We ran r²SCAN on a Zr dopant on a Si site in zinc blende SiGe (an ordered alloy, charge 0) (remark: such values missed their lab check; one k-point can split like atoms by about 0.3 eV) and found that its ΔEB(Ge 2p) relative to the perfect crystal (initial state, mean of 3 atoms 2.6 Å from the defect centre) is -0.58 eV, its ΔEB(Ge 2p) w.r.t. perfect bulk (initial-state approx., 1 atom, 2.9 Å from defect center) is -0.17 eV, its ΔEB(Si 2p) relative to the perfect crystal (initial state, mean of 3 atoms 3.2 Å from the defect centre) is 0.12 eV, its ΔEB(Ge 2p) relative to the perfect crystal (initial state, mean of 3 atoms 3.8 Å from the defect centre) is 0.17 eV, its ΔEB(Si 2p) relative to the perfect crystal (initial state, mean of 5 atoms 4.2 Å from the defect centre) is -0.02 eV and its ΔEB(Ge 2p) w.r.t. perfect bulk (initial-state approx., 1 atom, 5.5 Å from defect center) is 0.13 eV. When H in an interstitial position paired with Ga on a lattice site in diamond-cubic Ge (at the measured lattice, charge 0) is calculated with r²SCAN (remark: such values missed their lab check; one k-point can split like atoms by about 0.3 eV), the ΔEB(Ge 2p) relative to the perfect crystal (initial state, mean of 2 atoms 4.4 Å from the defect centre) is -0.07 eV. We ran r²SCAN on a Ge vacancy paired with an As dopant on a Ge site in tetragonal GeO2 (charge -3) (remark: such values missed their lab check) and found that its initial-state Ge 2p core-level binding-energy shift relative to the perfect crystal (single atom 4.1 Å from the defect center, lower value of the 2 inequivalent sites at that distance) is -1.62 eV, its initial-state ΔEB(Ge 2p) w.r.t. perfect crystal (avg. of 2 atoms at r = 4.1 Å from defect center, higher-valued of 2 site types at this r) is -1.14 eV and its ΔEB(Ge 2p) w.r.t. perfect bulk (initial-state approx., 1 atom, 4.4 Å from defect center) is -0.47 eV.